Calculated properties

GGA-PBEsol gives tetragonal AgIn₂Au [I4mm, #107] a Drude plasma energy ħω_p along the c axis of 7.081 eV, a directionally averaged resistivity–mean free path product of 11.24 10⁻¹⁶ Ω m², a basal-plane resistivity scaling figure of merit (ρ_0λ) of 10.86 10⁻¹⁶ Ω m², an out-of-plane (c-axis) ρλ product of 12.09 10⁻¹⁶ Ω m², a Poisson's ratio (Voigt–Reuss–Hill average) of 0.401 and a polycrystalline longitudinal elastic wave velocity v_l of 2.889 km/s.

GGA-PBEsol gives hexagonal CaIrB [P6̄m2, #187] (remark: doubtful) a Drude plasma energy ħω_p along the c axis of 2.700 eV.

r²SCAN gives tetragonal MoCu₂Ag [P4/mmm, #123] (on the lattice of MoPt2Ag) (remark: doubtful) a Drude plasma energy ħω_p along the c axis of 3.474 eV.

GGA-PBEsol gives tetragonal ZrNbSe₄ [I4̄m2, #119] (-1.5% uniaxial strain along [001], other dimensions held) (remark: doubtful) a Drude plasma energy ħω_p along the c axis of 2.530 eV.

GGA-PBEsol predicts that MgYPt2 [P4/mmm] (remark: doubtful) has a Drude plasma energy ħω_p along the c axis of 4.048 eV.

r²SCAN predicts that tetragonal CaCd₃Zn [I4mm, #107] (remark: doubtful) has a Drude plasma energy ħω_p along the c axis of 7.069 eV.

GGA-PBEsol predicts that trigonal BaLaPd₂As₂ [P3̄m1, #164] (remark: doubtful) has a Drude plasma energy ħω_p along the c axis of 0.647 eV and an out-of-plane (c-axis) ρλ product of 689.6 10⁻¹⁶ Ω m².

GGA-PBEsol gives Ba2ZnCuP2 [P-6m2] a Drude plasma energy ħω_p along the c axis of 1.115 eV, a directionally averaged resistivity–mean free path product of 24.80 10⁻¹⁶ Ω m², a basal-plane resistivity scaling figure of merit (ρ_0λ) of 17.97 10⁻¹⁶ Ω m², an out-of-plane (c-axis) ρλ product of 103.0 10⁻¹⁶ Ω m², a Poisson's ratio (Voigt–Reuss–Hill average) of 0.235 and a polycrystalline longitudinal elastic wave velocity v_l of 4.539 km/s.

r²SCAN gives V2WRh [P4/mmm] (on the lattice of Ti2WRh) (remark: doubtful) a Drude plasma energy ħω_p along the c axis of 3.537 eV and an out-of-plane (c-axis) ρλ product of 11.11 10⁻¹⁶ Ω m².

GGA-PBEsol predicts that tetragonal Mo₂NbRu₂Cu [P4mm, #99] (remark: doubtful) has a Drude plasma energy ħω_p along the c axis of 4.870 eV and an out-of-plane (c-axis) ρλ product of 13.82 10⁻¹⁶ Ω m².

GGA-PBEsol gives orthorhombic WRu₂Cu [Pmmm, #47] a Drude plasma energy ħω_p along the c axis of 2.892 eV, a directionally averaged resistivity–mean free path product of 13.99 10⁻¹⁶ Ω m², a basal-plane resistivity scaling figure of merit (ρ_0λ) of 11.02 10⁻¹⁶ Ω m², an out-of-plane (c-axis) ρλ product of 30.37 10⁻¹⁶ Ω m², a Poisson's ratio (Voigt–Reuss–Hill average) of 0.333 and a polycrystalline longitudinal elastic wave velocity v_l of 5.617 km/s.

GGA-PBEsol predicts that trigonal BaLaZn₂Sn₂ [P3̄m1, #164] (on the lattice of BaSrZn2Sn2) (remark: doubtful) has a Drude plasma energy ħω_p along the c axis of 0.806 eV and an out-of-plane (c-axis) ρλ product of 282.4 10⁻¹⁶ Ω m².

r²SCAN predicts that rhombohedral SrMgCu₂ [R3m, #160] (on the lattice of SrMgZn2) (remark: doubtful) has a Drude plasma energy ħω_p along the c axis of 3.603 eV.

GGA-PBEsol gives SrPtCuZn [R3m] (remark: doubtful) a Drude plasma energy ħω_p along the c axis of 2.760 eV.

r²SCAN predicts that trigonal SrLaAg₂Sb₂ [P3̄m1, #164] (remark: doubtful) has a Drude plasma energy ħω_p along the c axis of 1.350 eV and an out-of-plane (c-axis) ρλ product of 95.60 10⁻¹⁶ Ω m².

GGA-PBEsol predicts that trigonal Ga₃NPAs [P3m1, #156] (at 5 GPa) (remark: doubtful) has a Drude plasma energy ħω_p along the c axis of 1.196 eV and an out-of-plane (c-axis) ρλ product of 146.1 10⁻¹⁶ Ω m².

r²SCAN predicts that tetragonal NbAg₂Cu [P4/mmm, #123] (on the lattice of NbRu2Cu) has a Drude plasma energy ħω_p along the c axis of 4.845 eV, a directionally averaged resistivity–mean free path product of 9.949 10⁻¹⁶ Ω m², a basal-plane resistivity scaling figure of merit (ρ_0λ) of 10.60 10⁻¹⁶ Ω m² and an out-of-plane (c-axis) ρλ product of 8.868 10⁻¹⁶ Ω m².

r²SCAN predicts that rhombohedral La₂TeS [R3̄m, #166] (remark: doubtful) has a Drude plasma energy ħω_p along the c axis of 1.150 eV and an out-of-plane (c-axis) ρλ product of 136.5 10⁻¹⁶ Ω m².

r²SCAN gives hexagonal Ba₂NiCuAs₂ [P6̄m2, #187] (on the lattice of Ba2NiAuAs2) (remark: doubtful: two programs disagree under PBEsol) a Drude plasma energy ħω_p along the c axis of 0.247 eV and an out-of-plane (c-axis) ρλ product of 757.5 10⁻¹⁶ Ω m².

GGA-PBEsol gives tetragonal Hf₂NbRu₂Cu [P4mm, #99] (remark: doubtful) a Drude plasma energy ħω_p along the c axis of 2.150 eV and an out-of-plane (c-axis) ρλ product of 53.48 10⁻¹⁶ Ω m².

GGA-PBEsol predicts that TiAuAg2 [I4/mmm] (on the lattice of ScAuAg2) has a Drude plasma energy ħω_p along the c axis of 2.062 eV, a directionally averaged resistivity–mean free path product of 15.83 10⁻¹⁶ Ω m², a basal-plane resistivity scaling figure of merit (ρ_0λ) of 12.66 10⁻¹⁶ Ω m² and an out-of-plane (c-axis) ρλ product of 31.70 10⁻¹⁶ Ω m².

GGA-PBEsol predicts that tetragonal Cu₂PtIn [I4/mmm, #139] (remark: doubtful) has a Drude plasma energy ħω_p along the c axis of 7.997 eV.

GGA-PBEsol predicts that Sr2NiCuP2 [P-6m2] (remark: doubtful) has a Drude plasma energy ħω_p along the c axis of 0.374 eV and an out-of-plane (c-axis) ρλ product of 403.9 10⁻¹⁶ Ω m².

GGA-PBEsol predicts that rhombohedral Sc₂GeTe [R3m, #160] has a Drude plasma energy ħω_p along the c axis of 2.937 eV, a directionally averaged resistivity–mean free path product of 37.33 10⁻¹⁶ Ω m², a basal-plane resistivity scaling figure of merit (ρ_0λ) of 41.06 10⁻¹⁶ Ω m², an out-of-plane (c-axis) ρλ product of 31.58 10⁻¹⁶ Ω m², a relative total energy (P63/mmc phase taken as zero) of 84.63 meV/atom and a Poisson's ratio (Voigt–Reuss–Hill average) of 0.291.